DFT-LDA gives a (101̄0)-oriented slab of Sn₂Ca (about 12 Å thick, with Pb for the outermost Sn) a density of states N(E) averaged over approximately EF ± 0.2 eV of 0.398 states/eV per atom.

DFT (PBEsol) gives Li2AgI3 (space group Cmc21) a transverse acoustic velocity vT in polycrystalline form of 1.075 km/s and an elastic-constant Debye temperature TD of 113.4 K.

hybrid DFT (HSE06) predicts that V₅Se₄ (space group No. 87) has a density of states N(E) averaged over approximately EF ± 0.4 eV of 0.481 states/eV per atom.

PET-OMat-S (machine-learned potential) gives a neutral H interstitial (Hᵢ) in CrW₃CN₃ (space group No. 156) (32-atom cell, from the pure elements) an E_form of 0.99 eV.